Calculated properties

Q: What does PBE+D3(BJ) give for SnZrNb2S8 (P3m1) (-0.8% biaxial strain in the (0001) plane)?
A: The a is 3.466 angstrom, the cell length c is 23.03 angstrom, the mass density is 4.519 g cm⁻³, the mean nearest-neighbor separation is 2.511 angstrom, the d_min(Zr–first shell) is 2.524 angstrom and the maximum first-shell Zr–neighbour separation r_max is 2.526 angstrom.

Task: estimate the r2SCAN+D3(BJ) result for GaIn3Se4 (P3m1, No. 156).
Answer: m_e* 0.11 m_e